Crystal  Space group  Theory  Result
Mg17RhAl11  Cm  DFT-r2SCAN  ΔEf -0.09 eV atom⁻¹
Cu2Cr2O7 (cuprous dichromate)  Fdd2  r2SCAN+U  electron effective mass mn* (density of states) 4.8 m₀; effective DOS Nc (T = 300 K) 2.6e+20 per cm³; energy separation to the next conduction band of the same spin 0.04 eV; E_CBM(opposite spin) − E_CBM 1.25 eV; hole mass 2.1 m₀; density of states effective mass of holes 3.1 m₀
In8Sb  I4/mmm  DFT-r2SCAN  density 7.13 g/cm³
LiRu2B2  P4/mbm  DFT-r2SCAN  mean Bader basin volume V_Bader of Li 2.6 Å3; mean Bader basin volume V_Bader of Ru 15.0 Å3; mean Bader basin volume V_Bader of B 7.6 Å3
Sr3In9Ge2  Immm  DFT-r2SCAN  N(EF) 0.33 per eV per atom
As2O5 (diarsenic pentoxide)  P2_12_12_1  DFT-r2SCAN  4s-projected electron count per As site in the occupied bands 0.6; As 4s-band center vs. VBM (occupied states) -10.10 eV; 4p-projected electron count per As site in the occupied bands 1.2; As 4p-band center vs. VBM (occupied states) -5.98 eV; 2p-projected electron count per O site in the occupied bands 4.9; O 2p-band center vs. VBM (occupied states) -2.88 eV
Nb3WB4  Pm  DFT-r2SCAN  K0 294 GPa
LiLaSb2  P4/nmm  r2SCAN+rVV10  average partial charge on lithium by Bader partitioning 0.85 e; average partial charge on lanthanum by Bader partitioning 1.54 e; average partial charge on antimony by Bader partitioning -1.20 e
GaCrTe3  Pnma  r2SCAN+rVV10  hole mass along the b-axis 0.75 m₀; a-axis hole mass mh,a 1.0 m₀; effective hole mass along the crystallographic c axis 1.2 m₀
YbB2C  P42/mbc  DFT-r2SCAN  mean Bader basin volume V_Bader of Yb 13.4 Å3; mean Bader basin volume V_Bader of B 7.3 Å3; mean Bader basin volume V_Bader of C 13.8 Å3
Ti2Te  C2/m  DFT-r2SCAN  max. atomic-sphere spin moment ms 0.60 μ_B
BaZn3Ge2  C2/m  DFT-r2SCAN  real permittivity ε′ at 633 nm 8.5; optical dielectric constant (imaginary part, 633 nm) 24